formula & symmetry & method & E$_{form}$ [eV per atom] \\
\hline
LiAlSn$_5$ & #44 & r²SCAN & -0.09 \\